DFT results

formula, symmetry, case, method, mean density of states in a window of roughly ±0.4 eV centred on EF [states/eV per atom]
Pd2InO4, C2/c, "Zn substituting for In, 1 in 4", r²SCAN+rVV10, 0.405
SrLaTeSe, "R3m, rhombohedral", "neutral Se monovacancy (V_{Se}), 28-atom cell", r²SCAN+D3(BJ)-ATM, 0.497